First-principles data

compound	system	functional	remark	result
gaseous SiH2(OEt)2	name: diethoxysilane	binary-encounter-Bethe (BEB) theory on Hartree-Fock orbitals with an ωB97M-V threshold	not checked against measurements	peak total electron-impact ionisation cross-section 16.6 Å²; peak position of the electron-impact ionization cross section 81 eV
gaseous RuCl2(NH2)	name: amidodichlororuthenium	binary-encounter-Bethe (BEB) theory on Hartree-Fock orbitals with an ωB97M-V threshold	not checked against measurements; Hartree-Fock's electronic state may differ from DFT's	peak total electron-impact ionisation cross-section 13.2 Å²; peak position of the electron-impact ionization cross section 76 eV
gaseous Cu(OtBu)	name: (tert-butoxo)copper	binary-encounter-Bethe (BEB) theory on Hartree-Fock orbitals with an ωB97M-V threshold	not checked against measurements; Hartree-Fock's electronic state may differ from DFT's	peak total electron-impact ionisation cross-section 15.4 Å²; peak position of the electron-impact ionization cross section 90 eV
gaseous PdO	name: palladium monoxide	binary-encounter-Bethe (BEB) theory on Hartree-Fock orbitals with an ωB97M-V threshold	not checked against measurements; Hartree-Fock's electronic state may differ from DFT's	peak total electron-impact ionisation cross-section 7.00 Å²; peak position of the electron-impact ionization cross section 90 eV
gaseous ReO2Br	name: bromodioxorhenium	binary-encounter-Bethe (BEB) theory on Hartree-Fock orbitals with an ωB97M-V threshold	not checked against measurements; Hartree-Fock's electronic state may differ from DFT's	peak total electron-impact ionisation cross-section 9.95 Å²; peak position of the electron-impact ionization cross section 82 eV
gaseous NHtBu	name: tert-butylaminyl radical	binary-encounter-Bethe (BEB) theory on Hartree-Fock orbitals with an ωB97M-V threshold	its ionization threshold is unsure	peak total electron-impact ionisation cross-section 12.3 Å²
gaseous InMe(dmae)	name: (2-dimethylaminoethoxo)(methyl)indium	binary-encounter-Bethe (BEB) theory on Hartree-Fock orbitals with an ωB97M-V threshold	not checked against measurements	peak total electron-impact ionisation cross-section 20.7 Å²; peak position of the electron-impact ionization cross section 79 eV
gaseous WH2F	name: fluorodihydridotungsten	binary-encounter-Bethe (BEB) theory on Hartree-Fock orbitals with an ωB97M-V threshold	not checked against measurements; Hartree-Fock's electronic state may differ from DFT's	peak total electron-impact ionisation cross-section 6.77 Å²; peak position of the electron-impact ionization cross section 78 eV